Simulation summary

formula & symmetry & case & functional & remark & result \\
\hline
Y2TeS & R-3m & - & HSE06 & - & D(E) averaged from about 0.2 eV below to about 0.2 eV above E$_{F}$ 0.241 states/eV per atom; mean magnitude of the group velocity on the Fermi surface 3.997 10⁵ m/s \\
Co$_{3}$Cu & P4/mmm, No. 123 & - & LDA & - & lowest Γ-point phonon frequency excluding acoustic modes (imaginary reported as negative) 154.9 cm-1 \\
AgGa$_{3}$As$_{2}$Se$_{2}$ & P-4m2, No. 115 & - & PBEsol & - & atomic volume 23.6 Å³/atom \\
SrPbTeO6 & P312 & - & HLE17 & - & CBM effective mass 0.57 m_0 \\
Cu$_{2}$MnZrSe$_{4}$ & Fmm2, No. 42 & - & PBEsol & - & enthalpy of formation -0.50 eV per atom \\
Mo$_{3}$SSe$_{4}$Te & Cm, No. 8 & -3.6% biaxial strain in the (100) plane & LDA & - & atomic volume 19.4 Å³/atom \\
LaZnAl$_{2}$Si & I4mm, No. 107 & - & r2SCAN & - & a-axis lattice constant 4.256 Å; c lattice constant 10.71 Å; D$_{calc}$ 4.903 g/cm³; average nearest-neighbour interatomic distance 2.641 Å \\
hcp Ir & P63/mmc & +1.2% biaxial strain in the (11-20) plane & GFN1-xTB (tight binding) & - & strain energy per atom 5.908 meV/atom; average in-plane stress (σ$_{xx}$ + σ$_{yy}$)/2 (tensile > 0) 4.585 GPa \\
GeSbTe$_{3}$ & P2$_{1}$/m, No. 11 & at 2 GPa & rVV10 & - & atomic volume 30.4 Å³/atom \\
Bi$_{2}$SSe$_{2}$ & R-3m, No. 166 & - & HSE06+D3 & - & theoretical minimum vertical band gap 0.878 eV \\
Y$_{3}$SiC & Pm-3m, No. 221 & - & AM05 & - & atomic volume 21.4 Å³/atom \\
ordered Hg$_{0.5}$Zn$_{0.5}$S & P3m1, No. 156 & - & LDA & without LO-TO splitting & highest optical phonon frequency at Γ 339 cm-1 \\
SiGeS$_{2}$Se$_{2}$ & C2/m, No. 12 & - & rVV10 & - & theoretical band gap 0.00 eV \\
Ti$_{3}$Pd & I4/mmm, No. 139 & - & HISS & - & theoretical band gap 0.00 eV \\
LiAgGa2S4 & I-4 & - & HSE06 & - & theoretical minimum vertical band gap 3.214 eV \\
MgCdZn$_{3}$Se$_{5}$ & R3m, No. 160 & - & r2SCAN+rVV10 & - & atomic volume 24.3 Å³/atom \\